With mBJ, we obtain for Mg substituting for Si in CuSiO3 (Pmma) (25% Mg) (remark: not the ground state) a net spin moment of the cell of 2 μB and a largest spin moment on one atom of 0.560 μB.

Calculations on TiGaAl (I41/amd) with PET-OMat-S (machine-learned potential) yield an energy of formation of -0.45 eV/atom.

Calculations on the (11-20) surface plane of Zn2Au2YMg (#164) (d_slab = 4.4 Å) with PBEsol yield a surface energy of 1.20 J/m2.

Calculations on the (11-20) surface of Sr2RhGa (R3m) (6.4 Å film) with HSE06 yield a work function of 2.91 eV.

With r²SCAN, we obtain for the (001) surface of Ti8Nb (I4/mmm) (4.0 Å film) a density of states within about 0.2 eV of the Fermi level of 1.090 states/eV per atom.

Calculations on Bi2Ca4AsPO12 (#8) with r²SCAN yield an elastic Debye temperature of 349.4 K.

Calculations on MoHfAs (#189) with PET-OMat-S (machine-learned potential) yield a lowest optical phonon at the zone centre (negative if imaginary) of 87.14 cm⁻¹.

Calculations on MnCuIn2 (P4/mmm) with HSE06 (remark: doubtful: it relaxed to a cell whose proportions differ from the given one's by over 8%) yield a volume of 18.7 Å³/atom.

Calculations on a neutral germanium-on-nickel antisite (Ge_Ni) (12-fold site) in Ni3BaGe2 (#194) (cell size N_atoms = 36) with HSEsol yield a density of states within about 0.4 eV of the Fermi level of 0.455 states/eV per atom.

Calculations on a (001)-oriented film of MnYGe (approximately 14 Å thick, indexed in the unit cell of the ordered structure) with HSE06 yield a net moment of 1.23 μB/atom.

With HSEsol, we obtain for the (110) surface plane of Mo5V4 (#139) (d_slab = 19.4 Å) (remark: doubtful: it includes the strain energy of another functional's geometry) a surface energy of 3.21 J/m2.

Calculations on the (100) surface plane of Ga2Zn2Sc (#139) (d_slab = 7.8 Å) with r²SCAN yield a surface energy of 1.38 J/m2.

With r²SCAN+D3(BJ)-ATM, we obtain for Ga2BP3 (#156) a hole mass (harmonic mean over directions) of 0.246 m_e.

Calculations on the (100) surface plane of MoTaSi (#62) (d_slab = 10.2 Å) with LDA yield a density of states within about 0.2 eV of the Fermi level of 0.757 states/eV per atom.

With r²SCAN, we obtain for the (11-20) surface plane of ZnNiLa2O6 (#148) (d_slab = 5.5 Å) an ionization energy of 6.31 eV.

Calculations on GaAlAu2S4 (#23) with revTPSS yield a mean electron mass of 0.34 m_e.

Calculations on an yttrium-for-zirconium substitution (Y_Zr) in ferroelectric orthorhombic zirconia (substitution level 1/8) with MACE-MPA-0 (machine-learned potential) yield a substitution energy of 1.19 eV.

Calculations on Ga4InP2Sb3 (#160) with MACE-MPA-0 (machine-learned potential) yield a volume of 27.3 Å³/atom.

With WC, we obtain for a neutral zirconium-on-tantalum antisite (Zr_Ta) in Ta2ZrHfGe2 (#107) (relative to the pure elements, supercell of 30 atoms) (remark: doubtful: it includes the strain energy of another functional's geometry) a defect formation energy of -0.03 eV.

Calculations on Cd substituting for Li in LiNb3O8 (P21/m) (1 in 4) with HSE06 (remark: doubtful: it includes the strain energy of another functional's geometry) yield a substitution energy of 3.67 eV.

Calculations on the (10-10) surface plane of Sn2GaLa6 (#189) (d_slab = 7.1 Å) with HSE06 yield a density of states within about 0.2 eV of the Fermi level of 1.075 states/eV per atom.

Calculations on In2ZnZr3 (#123) with vdW-DF-cx yield a density of states within about 0.2 eV of the Fermi level of 0.744 states/eV per atom.

With TM, we obtain for SnTa2Se4 (#44) (remark: doubtful: it includes the strain energy of another functional's geometry) an energy of formation of -0.72 eV/atom.

Calculations on a vanadium-for-niobium substitution (7-fold site) in Nb5Te4 (#87) (substitution level 1/15) with HSE06 yield a density of states within about 0.4 eV of the Fermi level of 0.461 states/eV per atom.